Cu4F4OSSe2Sr4 (I4mm, No. 107) was studied in AM05+U (remark: doubtful: it includes the strain energy of another functional's geometry), where its formation energy referenced to the P4mm phases of Sr2Cu2SSeF2 and Sr2Cu2OSeF2 equals 2.744 meV atom⁻¹.